First-principles data

Al₃Ga₂InN₆ (space group P3m1); DFT-PBEsol; mean electron mass: 0.25 electron masses